crystal  symmetry  theory  density of states within about 0.4 eV of the Fermi energy [states/eV per atom]
BSiGeAs  P-4  PBEsol  0.060